Crystal & Space group & Functional & Result \\
\hline
BaAg5Al7 & Imm2 & r²SCAN & Ba 5d contribution to N(E$_{F}$) in states per eV per Ba atom 0.50; Ag 4d contribution to N(E$_{F}$) in states per eV per Ag atom 0.047; Al 3p contribution to N(E$_{F}$) in states per eV per Al atom 0.24 \\
AuSn$_{2}$Sb & R3m, #160 & r2SCAN+rVV10 & Au 5d contribution to N(E$_{F}$) in states per eV per Au atom 0.099; Sn 5s contribution to N(E$_{F}$) in states per eV per Sn atom 0.11; Sn 5p contribution to N(E$_{F}$) in states per eV per Sn atom 0.49; Sb 5s contribution to N(E$_{F}$) in states per eV per Sb atom 0.053; Sb 5p contribution to N(E$_{F}$) in states per eV per Sb atom 0.42 \\
MnRh12Pt3 & P4/mmm & r²SCAN & Mn 3d contribution to N(E$_{F}$) in states per eV per Mn atom 0.69; Rh 4d contribution to N(E$_{F}$) in states per eV per Rh atom 1.38; Pt 5d contribution to N(E$_{F}$) in states per eV per Pt atom 0.98 \\
CaPtAg & Imma & r²SCAN & Ca 3d contribution to N(E$_{F}$) in states per eV per Ca atom 0.21; Pt 5d contribution to N(E$_{F}$) in states per eV per Pt atom 0.16; Ag 4d contribution to N(E$_{F}$) in states per eV per Ag atom 0.043 \\
HoReB4 & Pbam & r²SCAN & Ho 5d contribution to N(E$_{F}$) in states per eV per Ho atom 0.25; Re 5d contribution to N(E$_{F}$) in states per eV per Re atom 0.88; B 2p contribution to N(E$_{F}$) in states per eV per B atom 0.084 \\
ScZr$_{4}$Pt$_{5}$Sn$_{5}$ & R3m, #160 & r²SCAN & Sc 3d contribution to N(E$_{F}$) in states per eV per Sc atom 0.91; Zr 4d contribution to N(E$_{F}$) in states per eV per Zr atom 0.45; Pt 5d contribution to N(E$_{F}$) in states per eV per Pt atom 0.063; Sn 5s contribution to N(E$_{F}$) in states per eV per Sn atom 0.007; Sn 5p contribution to N(E$_{F}$) in states per eV per Sn atom 0.20 \\
Ba$_{2}$Ga & Pnma, #62 & r²SCAN & Ba 5d contribution to N(E$_{F}$) in states per eV per Ba atom 0.68; Ga 4s contribution to N(E$_{F}$) in states per eV per Ga atom 0.019; Ga 4p contribution to N(E$_{F}$) in states per eV per Ga atom 1.61 \\
TaW$_{3}$ & Cmmm, #65 & r²SCAN & Ta 5d contribution to N(E$_{F}$) in states per eV per Ta atom 0.33; W 5d contribution to N(E$_{F}$) in states per eV per W atom 0.27 \\